* OH-terminated amorphous HfO2 (6.7 OH nm⁻²), reaction O-H* + Y(MeCp)3 → O-Y(MeCp)2* + MeCpH (Y(MeCp)3 = tris(methylcyclopentadienyl)yttrium) at a full inhibitor layer of butanethiol (bound by BuSH + OH* → C4H9S* + H2O; 3.3 per nm²), 1.19 nm² supercell: ωB97M-V//r2SCAN+rVV10 (remark: not checked against measurements; a spectator ligand has slipped on or left its metal; a surface atom is drawn up, over an unknown barrier; one patch of a glass that a learned potential made) reaction energy (from the separated reactants to the adsorbed products) 0.74 eV
* OH-terminated amorphous Al2O3 (7.2 OH nm⁻²), reaction C4H7O2* + H2 → nPrCOOH + H* at a full inhibitor layer of butanoic acid (bound by nPrCOOH + OH* → C4H7O2* + H2O; 4.5 per nm²), 1.11 nm² supercell: optB88-vdW//r2SCAN+rVV10 (remark: r2SCAN+rVV10 missed its lab check on layers' densities and losses; one patch of a glass that a learned potential made; the reference surface relaxed to a lower form; the slab has a lower form) reaction energy (from the separated reactants to the adsorbed products) 1.28 eV, reaction energy (from the separated reactants to the separated products) 2.32 eV, desorption energy of the gaseous product 1.04 eV
* clean (100)-oriented TiN surface, reaction [CH3O]* + Mo(cht)(CO)3 → [CH3O]Mo(cht)(CO)2* + CO (Mo(cht)(CO)3 = tricarbonyl(cycloheptatriene)molybdenum) at a full inhibitor layer of trimethoxy(propyl)silane (bound by Si(nPr)(OMe)3 → SiC5H13O2* + CH3O*; 1.7 per nm²), 1.78 nm² supercell: r2SCAN+rVV10 (remark: not checked against measurements; a spectator ligand has slipped on or left its metal) reaction energy (from the separated reactants to the adsorbed products) 0.89 eV
* Si(100)-(2×1), with one H on each dimer atom, carrying the product of MoOCl4 → MoOCl3* + Cl* (opening one of the surface's Si-Si bonds), reaction MoCl3(μ-O)* + H2 → MoHCl2(μ-O)* + HCl, 1.18 nm² supercell: optB88-vdW//r2SCAN+rVV10 (remark: not checked against measurements; other bonds change too; the precursor's own reaction is doubtful) reaction energy (from the separated reactants to the adsorbed products) 0.63 eV, desorption energy of the gaseous product 0.37 eV
* a-Si3N4 with an areal density of 4.3 per nm² for NH2 and 4.3 per nm² for NH, reaction N-H* + Hf(NMe2)4 → N-Hf(NMe2)3* + HNMe2 (Hf(NMe2)4 = tetrakis(dimethylamido)hafnium) at a full inhibitor layer of (3-aminopropyl)triethoxysilane (bound by APTES → SiC9H22NO3* + H*; 1.7 per nm²), 1.16 nm² supercell: rev-vdW-DF2//r2SCAN+rVV10 (remark: not checked against measurements; its edge-sharing tetrahedra may be unusually reactive; one patch of a glass that a learned potential made; the reference layer relaxed to a lower form; the slab has a lower form) reaction energy (from the separated reactants to the adsorbed products) -0.95 eV
* OH-terminated amorphous SiO2 (4.1 OH nm⁻²), reaction C8H11O2Si* + H2O → C8H12O3Si + H* at a full inhibitor layer of trimethoxy(phenyl)silane (bound by SiPh(OMe)3 + H* → SiC8H11O2* + CH4O; 2.1 per nm²), 1.45 nm² supercell: r2SCAN+rVV10 (remark: this method missed its lab check on layers' densities and losses; one patch of a glass that a learned potential made; the slab has a lower form) reaction energy (from the separated reactants to the adsorbed products) -0.19 eV, reaction energy (from the separated reactants to the separated products) 0.79 eV, desorption energy of the gaseous product 0.99 eV
* a-Si2N2O with NH2, OH and NH surface densities of 1.7, 3.4 and 3.4 nm⁻², reaction O-H* + RuCp2 → O-Ru(C5H5)* + CpH (RuCp2 = bis(cyclopentadienyl)ruthenium), 1.18 nm² supercell: rev-vdW-DF2//r2SCAN+rVV10 (remark: not checked against measurements; its edge-sharing tetrahedra may be unusually reactive; one patch of a glass that a learned potential made; the slab has a lower form) reaction energy (from the separated reactants to the adsorbed products) 0.64 eV, reaction energy (from the separated reactants to the separated products) 2.23 eV, desorption energy of the gaseous product 1.60 eV
* clean ruthenium (0001) surface, reaction Ru(acac)3 → Ru(acac)2* + acac* (Ru(acac)3 = tris(acetylacetonato)ruthenium) at a full inhibitor layer of aniline (bound by aniline → C6H6N* + ½ H2; 1.9 per nm²), 1.57 nm² supercell: optB88-vdW//r2SCAN+rVV10 (remark: not checked against measurements; its electronic state is in doubt) reaction energy (from the separated reactants to the adsorbed products) -0.26 eV
* clean cobalt (0001) surface, reaction [C2H5O]* + MoCl5 → Cl* + [C2H5O]MoCl4* at a full inhibitor layer of ethanol (bound by EtOH → C2H5O* + ½ H2; 5.4 per nm²), less one molecule per cell,, 1.47 nm² supercell: rev-vdW-DF2//r2SCAN+rVV10 (remark: not checked against measurements; its electronic state is in doubt; the reference layer relaxed to a lower form) reaction energy (from the separated reactants to the adsorbed products) -3.57 eV
* bare Cu(111), reaction [C6H6N]* + Ir(MeCp)(chd) → MeCp* + [C6H6N]Ir(chd) (Ir(MeCp)(chd) = (1,3-cyclohexadiene)(methylcyclopentadienyl)iridium) at a full inhibitor layer of aniline (bound by aniline → C6H6N* + ½ H2; 5.4 per nm²), less one molecule per cell,, 1.48 nm² cell: r2SCAN+rVV10 (remark: not checked against measurements) reaction energy (from the separated reactants to the adsorbed products) 1.09 eV, reaction energy (from the separated reactants to the separated products) 2.39 eV
* clean molybdenum (110) surface, reaction Mo(CO)6 → Mo(CO)6* (between the inhibitors) at a full inhibitor layer of iodoethane (bound by EtI → C2H5* + I*; 2.6 per nm²), less one molecule per cell,, 1.54 nm² supercell: rev-vdW-DF2//r2SCAN+rVV10 (remark: not checked against measurements; the inhibitors move aside, over an unknown barrier) reaction energy (from the separated reactants to the adsorbed products) -3.75 eV
* amorphous RuO2 film on Ru(0001) bearing 3.8 OH/nm² (model of the native oxide on Ru), reaction Ru(EtCp)2 → C14H17Ru* + H* (by C-H scission; Ru(EtCp)2 = bis(ethylcyclopentadienyl)ruthenium) at a full inhibitor layer of bis(dimethylamino)dimethylsilane (bound by SiMe2(NMe2)2 + H* → SiC4H12N* + C2H7N; 1.9 per nm²), 1.57 nm² supercell: optB88-vdW//r2SCAN+rVV10 (remark: not checked against measurements; its electronic state is in doubt; one patch of a glass that a learned potential made) reaction energy (from the separated reactants to the adsorbed products) 1.88 eV
* Si0.5Ge0.5(100)-(2×1), with one H on each dimer atom, reaction MoOCl4 → MoOCl3* + Cl* (opening one of the surface's Si-Ge bonds), 1.22 nm² cell: r2SCAN+rVV10 (remark: not checked against measurements; one random arrangement of the alloy; other bonds change too) reaction energy (from the separated reactants to the adsorbed products) -0.77 eV
* clean tungsten (110) surface, reaction [C4H9S]* + SiH2I2 → I* + [C4H9S]SiH2I* at a full inhibitor layer of butanethiol (bound by BuSH → C4H9S* + ½ H2; 6.1 per nm²), less one molecule per cell,, 1.48 nm² supercell: optB88-vdW//r2SCAN+rVV10 (remark: not checked against measurements; a product has no bond to the surface, and might desorb; other bonds change too; the reference layer relaxed to a lower form) reaction energy (from the separated reactants to the adsorbed products) -2.37 eV, reaction energy (from the separated reactants to the separated products) 0.66 eV
* hydroxylated monoclinic ZrO2(-111), with 4.5 bridging OH per nm², carrying the product of O-H* + MoCp2H2 → O-MoH2(C5H5)* + CpH, reaction MoH2(C5H5)* + H2 → MoH3* + CpH, 1.33 nm² supercell: ωB97M-V//r2SCAN+rVV10 (remark: not checked against measurements) reaction energy (from the separated reactants to the adsorbed products) 0.34 eV, reaction energy (from the separated reactants to the separated products) 1.66 eV, desorption energy of the gaseous product 1.33 eV
* hydroxylated hexagonal La2O3(0001) (10.0 OH/nm²), reaction [C4H9S]* + MoCl5 → Cl* + [C4H9S]MoCl4 at a full inhibitor layer of butanethiol (bound by BuSH + OH* → C4H9S* + H2O; 5.8 per nm²), less one molecule per cell,, 1.20 nm² supercell: HSE06-D3(BJ)//r2SCAN+rVV10 (remark: not checked against measurements; in the adsorbed product the ligand only bridges to the surface; other bonds change too; the slab has a lower form; the surface has many forms, and lower ones may exist) reaction energy (from the separated reactants to the adsorbed products) -1.46 eV
* clean (110)-oriented NiAl surface, reaction Ru(dmbd)(CO)3 → C9H9O3Ru* + H* (by C-H scission; Ru(dmbd)(CO)3 = tricarbonyl(2,3-dimethylbutadiene)ruthenium), 0.92 nm² supercell: RPBE//r2SCAN+rVV10 (remark: not checked against measurements; other bonds change too) reaction energy (from the separated reactants to the adsorbed products) 1.40 eV
* clean (100)-oriented TiC surface, reaction HfCp(NMe2)3 → Hf(C5H5)(NMe2)2* + NMe2* (HfCp(NMe2)3 = (cyclopentadienyl)tris(dimethylamido)hafnium), 1.21 nm² supercell: rev-vdW-DF2//r2SCAN+rVV10 (remark: not checked against measurements) reaction energy (from the separated reactants to the adsorbed products) -1.72 eV
* bare TiSi2 (C54) (001), reaction C2H3O2* + H2 → AcOH + H* at a full inhibitor layer of acetic acid (bound by AcOH → C2H3O2* + H*; 3.2 per nm²), 1.57 nm² supercell: RPBE//r2SCAN+rVV10 (remark: r2SCAN+rVV10 missed its lab check on layers' densities and losses; other bonds change too; the slab has a lower form) reaction energy (from the separated reactants to the adsorbed products) 0.26 eV, reaction energy (from the separated reactants to the separated products) 0.15 eV, desorption energy of the gaseous product -0.11 eV
* bare Si-Co-Si-terminated CoSi2(111) surface, reaction MoO2Cl2 → MoO2Cl* + Cl* at a full inhibitor layer of (dimethylamino)trimethylsilane (bound by SiMe3(NMe2) → SiC5H14N* + H*; 2.7 per nm²), less one molecule per cell,, 1.10 nm² supercell: r2SCAN+rVV10 (remark: not checked against measurements) reaction energy (from the separated reactants to the adsorbed products) -3.38 eV